Q: What does r²SCAN+U give for MgMn₂Na₂O₆ [C2/m, No. 12]?
A: The effective hole mass along a direction 4° from the a axis is 3.0 mₑ, the mh* (∥ b) is 4.5 mₑ and the effective hole mass along a direction tilted 4° from the normal to the a–b plane is 7.9 mₑ.

Q: What does r²SCAN+rVV10 give for KLiPaS₃ [P2₁/m, No. 11]?
A: The minimum lithium–sulfur bond distance d_min is 2.41 angstrom, the minimum protactinium–sulfur bond distance d_min is 2.65 angstrom and the minimum potassium–sulfur bond distance d_min is 3.29 angstrom.

Task: estimate the r²SCAN result for Cu₂Pd₈Te [C2/m, No. 12].
Answer: bare Drude plasma energy 3.69 eV, unscreened plasma energy (minimum over polarisation directions) 3.28 eV, Q_LSP (−ε′/ε″) at 633 nm 0.42, solar energy absorption of an opaque layer 34 %, light transmittance τv of a 10 nm layer 23 % and hyperbolic bandwidth 0.00 eV

Task: estimate the r²SCAN result for CoPt₆Ti [P4/mmm, No. 123].
Answer: plasma frequency 4.56 eV, RMS Fermi velocity 4.10 ×10⁵ m/s, product of resistivity and mean free path 10.5 ×10⁻¹⁶ Ω m², lowest plasma frequency ωp 4.50 eV, max. plasma freq. 4.60 eV and product of resistivity and electron mean free path along the most favourable axis 10.5 ×10⁻¹⁶ Ω m²

Task: estimate the r²SCAN result for Nd2Ni2Cd [P4/mbm].
Answer: ρλ product along the least favorable axis 20.2 ×10⁻¹⁶ Ω m²

Task: estimate the r²SCAN result for AgAl₂LaPd [P4/nmm, No. 129].
Answer: mean net atomic charge of La from Bader analysis 1.57 e, mean net atomic charge of Pd from Bader analysis -1.77 e, mean net atomic charge of Ag from Bader analysis -2.04 e and mean net atomic charge of Al from Bader analysis 1.12 e

Q: What does r²SCAN give for Co₂Mg₃Sc₂ [Cmmm, No. 65]?
A: The d(log moment)/d(log volume) is 0.92 and the bulk modulus of elasticity is 56.6 GPa.

Task: estimate the r²SCAN result for Ir₉Ti₂Zn [P4/mmm, No. 123].
Answer: plasma frequency 5.01 eV, RMS Fermi velocity 3.66 ×10⁵ m/s, product of resistivity and mean free path 8.22 ×10⁻¹⁶ Ω m², lowest plasma frequency ωp 4.27 eV, max. plasma freq. 5.34 eV and product of resistivity and electron mean free path along the most favourable axis 7.31 ×10⁻¹⁶ Ω m²